r2SCAN gives the (001) face of cubic Mn4GeS8 in #216 (t_film = 9.3 Å) a surface energy of 0.18 J/m2. PBEsol predicts that the (001) face of monoclinic YSc2Te4 in #12 (t_film = 12.8 Å) has a surface energy of 0.95 J/m2. HSEsol predicts that the (110) surface of WMoGe4 in P4/mmm (7.0 Å film) (remark: doubtful: it includes the strain energy of another functional's geometry) has a surface energy of 2.21 J/m2. PET-OMat-S (machine-learned potential) predicts that the (110) face of tetragonal Ni3CuAl2 in #123 (t_film = 8.2 Å) has a surface energy of 1.64 J/m2. r2SCAN+D3(BJ) predicts that the (10-10) face of hexagonal ZrPtSi in #189 (t_film = 20.8 Å) (remark: doubtful: it includes the strain energy of another functional's geometry) has a surface energy of 2.55 J/m2. PBEsol predicts that the (010) face of orthorhombic Y6Zn5Al in #65 (t_film = 15.0 Å) has a surface energy of 1.15 J/m2. PET-OMat-S (machine-learned potential) predicts that the (101) face of ThCr2Si2-type BaRu2As2 (t_film = 11.8 Å) has a surface energy of 1.12 J/m2. rVV10 gives the (110) surface of monoclinic AlNbO4 in C2/m (10.7 Å film) (remark: doubtful: it includes the strain energy of another functional's geometry) a surface energy of 1.03 J/m2. PBEsol predicts that the (110) face of tetragonal Ir3Co4Pt in #99 (t_film = 9.3 Å) has a surface energy of 2.93 J/m2. HSE06 gives the (010) face of orthorhombic Y3Ir in #62 (t_film = 9.2 Å) (remark: doubtful: it includes the strain energy of another functional's geometry) a surface energy of 1.00 J/m2. TM predicts that the (100) surface of ZrTiAs2Te2 in Imm2 (3.6 Å film) (remark: doubtful: it includes the strain energy of another functional's geometry) has a surface energy of 0.95 J/m2. HISS gives the (101) face of tetragonal SrPd4Si4 in #87 (t_film = 8.0 Å) (remark: doubtful: it includes the strain energy of another functional's geometry) a surface energy of 1.36 J/m2. r2SCAN gives the (010) face of orthorhombic GeSiO4 in #65 (t_film = 12.3 Å) a surface energy of 1.23 J/m2. HSE06 gives the (001) surface of ZrCuGe in P4/nmm (20.0 Å film) (remark: doubtful: it includes the strain energy of another functional's geometry) a surface energy of 2.02 J/m2. HSE06 gives the (110) face of cubic V2WFe in #225 (t_film = 4.2 Å) (remark: doubtful: it includes the strain energy of another functional's geometry) a surface energy of 3.17 J/m2. LDA predicts that the (010) face of monoclinic lanthanum(III) selenide in #11 (t_film = 10.6 Å) (remark: doubtful: it includes the strain energy of another functional's geometry) has a surface energy of 0.85 J/m2. PET-MAD-S 1.6 (machine-learned potential) gives the (010) face of orthorhombic Au3In5Sb in #44 (t_film = 13.9 Å) a surface energy of 0.60 J/m2. HSE06 predicts that the (10-10) surface of BaCa3Pd in P63/mmc (14.1 Å film) (remark: doubtful: it includes the strain energy of another functional's geometry) has a surface energy of 0.36 J/m2. r2SCAN+rVV10+SOC predicts that the (100) face of orthorhombic MgHg2S3 in #36 (t_film = 6.1 Å) (remark: doubtful: it includes the strain energy of another functional's geometry) has a surface energy of 0.36 J/m2. PBEsol gives the (111) face of cubic Ni6In2N in #225 (t_film = 4.3 Å) a surface energy of 1.47 J/m2. r2SCAN gives the (110) face of tetragonal CrIr in #123 (t_film = 13.1 Å) (remark: doubtful: it includes the strain energy of another functional's geometry) a surface energy of 2.65 J/m2. mBEEF predicts that the (100) surface of BeZn4S5 in I-4m2 (3.7 Å film) (remark: doubtful: it includes the strain energy of another functional's geometry) has a surface energy of 0.34 J/m2. r2SCAN predicts that the (101) face of tetragonal BaMg2Bi2 in #139 (t_film = 17.6 Å) has a surface energy of 0.51 J/m2. PBEsol gives the (0001) face of hexagonal AcAt3 in #176 (t_film = 9.8 Å) a surface energy of 0.28 J/m2.